Computed values

PW91 run on aluminum antimonide, slab model of the (100) surface, ~14 Å thick (remark: doubtful) finished: density of states within about 0.2 eV of the Fermi level = 0.406 states/eV per atom
PBE+D3 run on chalcopyrite copper indium diselenide(110) (space group I-42d), film 6.1 angstroms in thickness (remark: doubtful: it includes the strain energy of another functional's geometry) finished: surface energy = 0.58 J/m2
MACE-MPA-0 (machine-learned potential) run on Ni2In3 (space group P-3m1), (0001) surface, 15.7 Å film finished: surface energy = 0.89 J/m2
DFT-LDA run on Cd2Zn3Te5 (space group I-4m2) finished: bulk modulus = 52 GPa